Calculated properties

Within PET-MAD-S 1.6 (machine-learned potential), trigonal CsAgSnCl6 (space group P312, #149) is found to have a bulk modulus of 15 GPa.
W2C (space group R-3m) was studied in GAM, where its V/N equals 12 Å³/atom.
orthorhombic Mg4SnSe5 (space group Immm, #71) was studied in PBEsol, where its CBM effective mass equals 0.30 m0.
Within r2SCAN, tetragonal SrAgSi3 (space group I4mm, #107) (+2.4% (110) biaxial strain) is found to have a strain perpendicular to the (110) plane of -2.011 %.